| Crystal | System | Method | Remark | Coverage-induced change in adsorption energy from the clean surface (positive if weaker) [eV] |
|---|---|---|---|---|
| NH₃ adsorbate on Rh(211) predosed with 1.7 hfac per square nanometre | 1.78 nm² cell, hfac: hexafluoroacetylacetonate | rev-vdW-DF2 | this method missed its lab check on clean surfaces; the layer has a lower arrangement that the search missed; the search may have missed a lower arrangement of the layer; the clean surface's cell may differ in width | -0.43 |
| Mo(CO)₂(ads) on N-precovered Mo(321) with an N areal density of 10.8 × 10^14 cm⁻² | surface cell area 1.11 nm² | RPBE//rev-vdW-DF2 | the same calculation in rev-vdW-DF2 missed its lab check on clean surfaces; the surface itself rearranges; the layer rearranges into a higher form than its reference, and a lower one may exist; the layer has a lower arrangement that the search missed; the search may have missed a lower arrangement of the layer; the clean surface was searched harder than the layer | 0.73 |
| RuO₄ adsorbed on CO-precovered Ru(10-15) with 8.9 CO per nm² | surface cell area 1.35 nm² | optB88-vdW//rev-vdW-DF2 | the same calculation in rev-vdW-DF2 missed its lab check on clean surfaces; the layer rearranges into a higher form than its reference, and a lower one may exist; it may split as it lands; the search may have missed a lower arrangement of the layer | 2.69 |